Calculated properties

DFT-LDA gives Si substituting for Bi in BiMg2O6P [#63] (1/4 substitution) a calculated HOMO-LUMO energy gap ΔE_HL of 1.037 eV. HSE06+D3 predicts that HHgI [#1] has an effective mass of electrons of 0.39 m_0. HSE predicts that a (110) slab of Mg2S2SeZn [#36] (film thickness 18.0 Å) has a surface formation energy of 0.44 J m⁻². r²SCAN gives Al3IrRu2Sc3 [#189] a density of states within about 0.4 eV of the Fermi energy of 0.630 states/eV per atom. WC predicts that a (110) slab of AgY5 [#123] (film thickness 10.0 Å) (remark: doubtful: it includes the strain energy of another functional's geometry) has a surface formation energy of 0.98 J m⁻². TM gives a film with its surfaces parallel to the (001) planes of AgIrMoW (thickness: approx. 10 Å, indexing: ordered cell, substitution: Nb for outermost Mo) a calculated band gap of 0.00 eV. v2-sregTM gives BiC3Ti4 [#194] a density of states within about 0.4 eV of the Fermi energy of 0.489 states/eV per atom. HSE predicts that Re substituting for Ni in NiTa2O6 [P42/mnm] (1 in 4) (remark: doubtful) has a calculated maximum bandgap in the neighbourhood of the Fermi energy of 1.559 eV.